DFT results

Q: What does PBEsol + Boltzmann transport with a constant mean free path give for TlCu2Te2 (I4/mmm) (r2SCAN structure) (remark: the same calculation in r2SCAN missed its lab check; the mean Hall coefficient's sign depends on the scattering that is assumed; so anisotropic that a polycrystal's value can lie far from the mean)?
A: The initial slope dρ_H/dB of the ordinary Hall resistivity for B ∥ a at 295 K (negative if electron-like) is -0.083 ×10⁻¹⁰ m³/C, the low-field ordinary RH (295 K, H ∥ c) is 5.06 ×10⁻¹⁰ m³/C and the orientationally averaged weak-field ordinary Hall coefficient at 295 K is 1.63 ×10⁻¹⁰ m³/C.

Q: What does r2SCAN + Boltzmann transport with a constant mean free path give for LuPt2Si (Pnma, orthorhombic) (crystal structure from r²SCAN, lattice constants ordered c < b < a) (remark: this method missed its lab check)?
A: The initial slope dρ_H/dB of the ordinary Hall resistivity for B ∥ a at 295 K (negative if electron-like) is -2.63 ×10⁻¹⁰ m³/C, the ordinary low-field Hall coefficient RH for B ∥ b at 295 K (negative for electrons) is -6.27 ×10⁻¹⁰ m³/C, the low-field ordinary RH (295 K, H ∥ c) is -2.01 ×10⁻¹⁰ m³/C and the orientationally averaged weak-field ordinary Hall coefficient at 295 K is -3.64 ×10⁻¹⁰ m³/C.

Q: What does PBEsol + Boltzmann transport with a constant relaxation time give for La4Si4I3 (C2/m, monoclinic) (r2SCAN-relaxed structure, b < c < a) (remark: the same calculation in r2SCAN missed its lab check on Hall coefficients for a constant mean free path; without dispersion, so weakly bound layers or chains may lie too far apart; may not be converged; so anisotropic that a polycrystal's value can lie far from the mean)?
A: The orientationally averaged weak-field ordinary Hall coefficient at 295 K is -5.68 ×10⁻¹⁰ m³/C.

Task: estimate the LAK + Boltzmann transport with a constant relaxation time result for YAu3 (Pmmn, orthorhombic) (r2SCAN-relaxed structure, a < c < b) (remark: the same calculation in r2SCAN missed its lab check on Hall coefficients for a constant mean free path; the mean Hall coefficient's sign depends on the scattering that is assumed).
Answer: initial slope dρ_H/dB of the ordinary Hall resistivity for B ∥ a at 295 K (negative if electron-like) -3.51 ×10⁻¹⁰ m³/C, ordinary low-field Hall coefficient RH for B ∥ b at 295 K (negative for electrons) -3.06 ×10⁻¹⁰ m³/C, low-field ordinary RH (295 K, H ∥ c) 1.20 ×10⁻¹⁰ m³/C and orientationally averaged weak-field ordinary Hall coefficient at 295 K -1.79 ×10⁻¹⁰ m³/C

Q: What does PBEsol + Boltzmann transport with a constant relaxation time give for NbNiB2 (Pnma) (r2SCAN structure, axes b < a < c) (remark: the same calculation in r2SCAN missed its lab check on Hall coefficients for a constant mean free path; so anisotropic that a polycrystal's value can lie far from the mean)?
A: The initial slope dρ_H/dB of the ordinary Hall resistivity for B ∥ a at 295 K (negative if electron-like) is -12.4 ×10⁻¹⁰ m³/C, the ordinary low-field Hall coefficient RH for B ∥ b at 295 K (negative for electrons) is 3.28 ×10⁻¹⁰ m³/C, the low-field ordinary RH (295 K, H ∥ c) is 0.678 ×10⁻¹⁰ m³/C and the orientationally averaged weak-field ordinary Hall coefficient at 295 K is -2.81 ×10⁻¹⁰ m³/C.

Task: estimate the r2SCAN + spin-orbit coupling + Boltzmann transport with a constant mean free path result for Sr7Au3 (P6_3mc, hexagonal) (r²SCAN geometry) (remark: the same calculation in r2SCAN missed its lab check).
Answer: initial slope dρ_H/dB of the ordinary Hall resistivity for B ∥ a at 295 K (negative if electron-like) -5.19 ×10⁻¹⁰ m³/C, low-field ordinary RH (295 K, H ∥ c) 18.1 ×10⁻¹⁰ m³/C and orientationally averaged weak-field ordinary Hall coefficient at 295 K 2.56 ×10⁻¹⁰ m³/C

Q: What does LAK + Boltzmann transport with a constant mean free path give for Cr5B3 (I4/mcm, tetragonal) (r²SCAN geometry) (remark: the same calculation in r2SCAN missed its lab check)?
A: The initial slope dρ_H/dB of the ordinary Hall resistivity for B ∥ a at 295 K (negative if electron-like) is -1.18 ×10⁻¹⁰ m³/C, the low-field ordinary RH (295 K, H ∥ c) is -2.34 ×10⁻¹⁰ m³/C and the orientationally averaged weak-field ordinary Hall coefficient at 295 K is -1.57 ×10⁻¹⁰ m³/C.

Q: What does r2SCAN + spin-orbit coupling + Boltzmann transport with a constant mean free path give for LaNi4Si (Cmmm) (r2SCAN structure, axes c < a < b) (remark: the same calculation in r2SCAN missed its lab check)?
A: The initial slope dρ_H/dB of the ordinary Hall resistivity for B ∥ a at 295 K (negative if electron-like) is -0.736 ×10⁻¹⁰ m³/C, the ordinary low-field Hall coefficient RH for B ∥ b at 295 K (negative for electrons) is 0.178 ×10⁻¹⁰ m³/C, the low-field ordinary RH (295 K, H ∥ c) is -2.51 ×10⁻¹⁰ m³/C and the orientationally averaged weak-field ordinary Hall coefficient at 295 K is -1.02 ×10⁻¹⁰ m³/C.

Q: What does LAK + Boltzmann transport with a constant relaxation time give for Y2BiO2 (I4/mmm) (r2SCAN structure) (remark: the same calculation in r2SCAN missed its lab check on Hall coefficients for a constant mean free path; may not be converged; so anisotropic that a polycrystal's value can lie far from the mean; numerically unsure, as it hardly conducts in one direction)?
A: The initial slope dρ_H/dB of the ordinary Hall resistivity for B ∥ a at 295 K (negative if electron-like) is -0.567 ×10⁻¹⁰ m³/C, the low-field ordinary RH (295 K, H ∥ c) is 0.472 ×10⁻¹⁰ m³/C and the orientationally averaged weak-field ordinary Hall coefficient at 295 K is -0.221 ×10⁻¹⁰ m³/C.

Q: What does PBEsol + Boltzmann transport with a constant mean free path give for L12 Al3Lu (Pm-3m, cubic) (r²SCAN geometry) (remark: the same calculation in r2SCAN missed its lab check)?
A: The low-field Hall coefficient R0 at T = 295 K is -1.38 ×10⁻¹⁰ m³/C.

Q: What does r2SCAN + Boltzmann transport with a constant mean free path give for ordered Mg0.75Hg0.25 (R32, rhombohedral) (r²SCAN geometry) (remark: this method missed its lab check; the mean Hall coefficient's sign depends on the scattering that is assumed; the bands' parts of the mean Hall coefficient nearly cancel, so unequal scattering could change even its sign)?
A: The initial slope dρ_H/dB of the ordinary Hall resistivity for B ∥ a at 295 K (negative if electron-like) is -0.637 ×10⁻¹⁰ m³/C, the low-field ordinary RH (295 K, H ∥ c) is -1.20 ×10⁻¹⁰ m³/C and the orientationally averaged weak-field ordinary Hall coefficient at 295 K is -0.824 ×10⁻¹⁰ m³/C.

Q: What does HSE06 + Boltzmann transport with a constant mean free path give for TaTe4 (P4/mcc) (r2SCAN structure) (remark: the same calculation in r2SCAN missed its lab check; without dispersion, so weakly bound layers or chains may lie too far apart; so anisotropic that a polycrystal's value can lie far from the mean)?
A: The initial slope dρ_H/dB of the ordinary Hall resistivity for B ∥ a at 295 K (negative if electron-like) is -7.45 ×10⁻¹⁰ m³/C, the low-field ordinary RH (295 K, H ∥ c) is -26.7 ×10⁻¹⁰ m³/C and the orientationally averaged weak-field ordinary Hall coefficient at 295 K is -13.9 ×10⁻¹⁰ m³/C.